Simulation summary

hydroxylated monoclinic HfO2(-111), with 2.3 terminal OH and 2.3 bridging OH per nm², C atom (bonded to 3 H and C; one of 3 alike) of intact adsorbed tBuNH2, coverage 0.76 per nm² by r2SCAN+rVV10 -> C-H bond distance 1.09 Å, length of the C–C bond 1.53 Å, vertical distance above the highest heavy atom of the adsorbate-free surface 2.9 Å